Simulation summary

Task: estimate the harmonic transition-state theory on RPBE//rev-vdW-DF2 result for the Langmuir–Hinshelwood step cyclo[CH(O)CHCH2CH2CHCH](a) + O(a) → cyclo[CH(O)CHCH2CHCHCH](a) + OH(a) over Ir(111) (remark: a lower path, on which other bonds change too, may exist).
Answer: common logarithm of the rate constant of the forward reaction in s⁻¹ per site, at 200 °C and unit coverages 1.6, common logarithm of the rate constant of the forward reaction in s⁻¹ per site, at 300 °C and unit coverages 3.6, common logarithm of the rate constant of the forward reaction in s⁻¹ per site, at 400 °C and unit coverages 5.1 and log10 of the backward rate constant in site⁻¹ s⁻¹ at 300 °C and unit coverages 0.3

Task: estimate the r²SCAN+rVV10//rev-vdW-DF2 result for the reaction ZrCl2* → ZrCl* + Cl* on Si-terminated ZrSi2(021) (axes c < a < b) (remark: this method puts whole depositions too far uphill).
Answer: reaction energy at infinite separation of the adsorbed species 0.02 eV

Task: estimate the r²SCAN on r²SCAN+rVV10 geometries result for Sc_Ga–O_N pair at the 180° (10-10) domain wall in wurtzite GaN (zigzag IDB*, defect charge +1 e, positions (0.333, 0.667, 0) and (-0.333, 0.333, 0) in fractions of the non-polar parent unit cell, 1 defect/99 Å² of domain wall, wall constrained to stay flat while moving) (remark: not checked against measurements).
Answer: intrinsic domain-wall motion barrier (no defect) for the same wall area 3.418 eV

Q: What does r²SCAN on r²SCAN+rVV10 geometries give for one N2 molecule in F-doped silicon oxide (SiOF) with 7 at.% F (amorphous Si36F8O68 model) (in a ring of 9 Si and 9 O atoms at the bottleneck of a single cell, with a closest contact of 2.48 Å (N–F), centered 1.68 Å from the nearest atom in the unperturbed amorphous structure) (remark: not checked against measurements; the glass is a bond-switching model)?
A: The bottleneck energy of the easiest permeation path through the glass, relative to the permeant in vacuum is 1.16 eV and the migration energy E_m (deepest site to the peak of the lowest-barrier path across the glass) is 1.24 eV.

Task: estimate the HSE06 on r²SCAN geometries result for a Zn atom (bonded to 4 O at 1.89 to 2.06 Å) in amorphous InGaZnO_x (In/Ga/Zn molar ratio 1/3/2) (pristine, quenched model 2) (remark: such values missed their lab check; a learned potential made the glass).
Answer: ⁶⁷Zn NQCC (C_Q) -20.6 MHz

Task: estimate the transition-state theory on optB88-vdW//r²SCAN+rVV10 result for (cyclopentadienyl)tris(dimethylamido)hafnium adsorbed on a full inhibitor layer of butylamine (bound by BuNH2 → C4H10N* + ½ H2; 6.1 per nm²) on bare W(110) (1.48 nm² cell, gas at 10 Pa) (remark: not checked against measurements; with estimated vibrations).
Answer: log10 of the equilibrium fractional coverage of the molecular (non-dissociated) precursor state at 250 °C, ignoring its reactions -8.4

Q: What does RPBE//r²SCAN+rVV10 give for the reaction CCTBA → C12H9Co2O6* + H* (by C-H scission; CCTBA = dicobalt hexacarbonyl tert-butylacetylene) on bare Ru(0001) (1.01 nm² cell) (remark: r2SCAN+rVV10 missed its lab check on barriers)?
A: The transition-state energy referenced to the reactants at infinite separation is -2.25 eV.

Q: What does ωB97M-V//ωB97X-D3(BJ) give for the gas-phase dissociation Al(O2CH)⁻ (rearranged) → Al + O2CH⁻ (remark: not checked against measurements; the ion is at best metastable)?
A: The fragmentation energy at 0 K is 1.99 eV.

Task: estimate the r²SCAN molecular dynamics result for a recoiling Mg atom in MgO (space group Fm-3m) (bonded to 6 O, 184-atom cell at 0 K, kicked about 3° off [211], 37° from pointing at a bonded neighbour, on a line that passes 1.1 Å from the O atom 3.5 Å ahead, one trajectory after a recoil of 56.3 eV).
Answer: recoil atom displacement after 385.67 fs 2.92 Å

Task: estimate the CCSD(T)//PBE0-D3(BJ) result for the gas-phase reaction SiMe3(NMe2) + H2O → SiMe3(OH) + HNMe2 (remark: not checked against measurements).
Answer: ΔH_rxn at 298 K -43.4 kJ/mol

Q: What does ωB97M-V//r²SCAN+rVV10 give for the reaction N-H* + SiMe3(NHSiMe3) → N-SiMe3* + SiMe3(NH2) (first ligand exchange) on NH2/NH-terminated β-Si3N4(0001) (6.0 NH2 nm⁻², 6.0 NH nm⁻²) (1.50 nm² surface cell) (remark: r2SCAN+rVV10 missed its lab check on barriers)?
A: The activation barrier relative to the adsorbed state is 2.15 eV, the apparent barrier referenced to separated reactants is 1.47 eV, the reverse activation barrier measured from the adsorbed final state is 2.19 eV and the overall barrier height, largest energy difference between any state and a later, higher one, counting desorption is 2.15 eV.

Q: What does r²SCAN+rVV10 give for a freestanding (011)-oriented HfO2 thin film 12 cation layers thick, cut from the ferroelectric orthorhombic Pca2_1 phase (spontaneous polarization along c, positive termination gains 1 F⁻ and negative termination has 1 O swapped for F, both per 37 Å²) (remark: not checked against measurements)?
A: The effective co-ordination number of cation layer 7, counting inwards from the face with positive bound polarisation charge is 6.8, the effective co-ordination number of cation layer 8, counting inwards from the face with positive bound polarisation charge is 6.8, the effective co-ordination number of cation layer 9, counting inwards from the face with positive bound polarisation charge is 6.8, the effective co-ordination number of cation layer 10, counting inwards from the face with positive bound polarisation charge is 6.7, the effective co-ordination number of cation layer 11, counting inwards from the face with positive bound polarisation charge is 6.8 and the effective co-ordination number of cation layer 12, counting inwards from the face with positive bound polarisation charge is 5.3.

Q: What does rev-vdW-DF2 give for Janus 2H WSSe monolayer (no substrate) with substitutional Nb_W?
A: The stable defect charge q (E_F = midgap) is -1 e.

Q: What does HSE06 (partly with r²SCAN force constants) + T-matrix and Boltzmann transport give for a substitutional Gd impurity at the Si site in 3C-SiC (q = -1, defect density 1×10²⁰ cm⁻³, without phonon-carrier scattering) (remark: the same calculation in r2SCAN missed its lab check on dopants that give free carriers; the defect's scattering is probably a little low; from a small supercell, whose images affect the defect strongly)?
A: The lattice thermal conductivity reduction at 300 K is 68 % and the additional thermal resistivity at 300 K is 4.0 m K/kW.

Q: What does PBEsol on r²SCAN+rVV10 geometries give for a rutile TiO2 supercell (12 formula units) containing 1 oxygen vacancy and 1 Be substituting for Ti (lowest-energy config. found, stress = 0, SG P1, ideal rutile axes, a ≤ b) (remark: not checked against measurements)?
A: The ⟨Z*_aa⟩ of Ti is 5.68 e, the ⟨Z*_bb⟩ of Ti is 5.64 e, the ⟨Z*_cc⟩ of Ti is 6.88 e, the ⟨Z*_aa⟩ of Be is 2.37 e, the ⟨Z*_bb⟩ of Be is 1.74 e and the ⟨Z*_cc⟩ of Be is 2.62 e.

Task: estimate the r²SCAN+rVV10 result for the reaction O-SiMe2(NMe2)* + H2O2 → O-SiMe(NMe2)(OMe)* + H2O (oxidant's insertion; following O-H* + SiMe2(NMe2)2 → O-SiMe2(NMe2)* + HNMe2; the grafted Si is bonded to one O of the surface) on α-cristobalite SiO2(101) with single silanols (one OH per surface Si) at 4.9 per nm² (1.63 nm² surface cell) (remark: a structure isn't fully relaxed).
Answer: ΔE_ZPE of the intrinsic activation barrier (adsorbed state → TS) -0.09 eV and ZPE correction to the apparent activation barrier, measured from the separated reactants -0.01 eV

Q: What does r²SCAN+rVV10 + SOC give for Sn on Ga's site in free-standing monolayer GaS (remark: such values missed their lab check)?
A: The E(+/0) - E_VBM is 1.74 eV, the E_CBM - E(+/0) is 1.06 eV, the position of the +1/0 defect transition level relative to E_vac is -4.75 eV, the E(0/−) - E_VBM is 2.38 eV, the E_CBM - E(0/−) is 0.42 eV and the position of the 0/-1 defect transition level relative to E_vac is -4.11 eV.

Q: What does HSE06 on r²SCAN geometries give for an O atom (bonded to 3 Ga; 3.62 Å from the defect) at an O vacancy holding one H (charge -1; as H on metal; the missing O was bonded to 2 Ga and 2 Zn; nearest metals Ga at 1.1 Å, Ga at 1.7 Å, Zn at 2.5 Å, Ga at 3.2 Å and Zn at 3.4 Å) in amorphous Ga-Zn-O with Ga:Zn = 2:1 (remark: such values missed their lab check; a learned potential made the glass; metals trap two of the electrons, and in HSE06 such forms are almost never as stable as charge +1; includes a lasting rearrangement of the glass)?
A: The ¹⁷O NMR quadrupolar coupling parameter C_Q is 6.39 MHz.

Task: estimate the ωB97M-V//ωB97X-D3(BJ) result for gaseous GeEtCl2 (name: dichloro(ethyl)germanium).
Answer: contribution of germanium 4p atomic orbitals to the molecular orbital that loses an electron on vertical ionization 39 %, contribution of chlorine 3p atomic orbitals to the molecular orbital that loses an electron on vertical ionization 24 %, contribution of germanium 4s atomic orbitals to the molecular orbital that loses an electron on vertical ionization 16 %, contribution of carbon 2p atomic orbitals to the molecular orbital that loses an electron on vertical ionization 14 % and RMS radius of the vertically ionized orbital 2.0 Å

Task: estimate the DFT (r2SCAN) result for the Σ57 (227)[1-10] symmetric tilt grain boundary in fcc Al (remark: this method missed its lab check).
Answer: γ_GB 0.475 J m⁻² and ΔV/A 0.30 Å

Task: estimate the ωB97M-V without VV10//ωB97X-D3(BJ) result for gaseous RhBr2 (name: rhodium dibromide).
Answer: dipole moment 0.00 D

Task: estimate the DFT (r2SCAN) result for the [1-10] asymmetric tilt grain boundary Σ11 (441)//(-2-25) of fcc silver (remark: not checked against measurements).
Answer: bulk work of separation W_sep for the same planes as the GB 2.11 J m⁻²

Q: What does scalar-relativistic ωB97M-V give for a pair of neutral Sc atoms in vacuum (lowest potential curve found, separated-atom asymptote set to zero) (remark: not checked against measurements)?
A: The pair interaction energy at an interatomic distance of 1.1 Å is 52.31 eV, the pair interaction energy at an interatomic distance of 1.2 Å is 34.78 eV, the pair interaction energy at an interatomic distance of 1.3 Å is 23.01 eV, the pair interaction energy at an interatomic distance of 1.4 Å is 14.84 eV, the pair interaction energy at an interatomic distance of 1.5 Å is 9.383 eV and the pair interaction energy at an interatomic distance of 1.6 Å is 5.721 eV.

Task: estimate the rev-vdW-DF2 result for Cu2P7 (space group C2/m).
Answer: top of the phonon spectrum, neglecting LO/TO splitting 486 cm^-1, zero-point vibrational energy 0.050 eV atom⁻¹ and S_vib at 298 K per mole of formula units 216.4 J/(mol K)